With DFT (r2SCAN), we obtain for chalcopyrite AGSe in I-42d a volumetric mass density of 5.60 g/cc, a formation energy with respect to competing phases of -39 meV/atom and a cohesive energy (E<sub>coh</sub>) of 3.23 eV/atom. When it is measured, the density is 5.84 g/cm³ (chalcopyrite, X-ray) and the cohesive energy is 3.651 eV per atom (mass spectrometry). With hybrid DFT (HSE06), we obtain for scheelite-type silver pertechnetate a total magnetic moment per atom of 0.00 μB/atom. With DFT (r2SCAN), we obtain for ThAg<sub>2</sub> in P6/mmm a total magnetic moment per atom of 0.00 μB/atom. Calculations on Ag2In2Se3S in C2 with DFT (r2SCAN) yield an ε<sub>∞</sub> (r2SCAN) of 7.71. Calculations on Hg<sub>2</sub>As<sub>3</sub>Br in C2/c with DFT (r2SCAN) yield a volume per atom of 26.1 A^3/atom. With DFT (r2SCAN), we obtain for a dilute Yb solute in Ta4NbC4 in I4/m an enthalpy of solution of Yb of 0.13 eV, an enthalpy of solution of Yb at saturation of 0.39 eV and a relaxation volume of the Yb solute of 6.4 Å³. With DFT (r2SCAN), we obtain for a Ga<sub>16</sub>Ge<sub>7</sub>SiS<sub>8</sub>(114) slab in I-4 a surface energy of 0.74 J/m^2. With DFT (r2SCAN), we obtain for LiSc<sub>3</sub>Ru<sub>2</sub> in P-3m1 a bulk modulus of 105 GPa.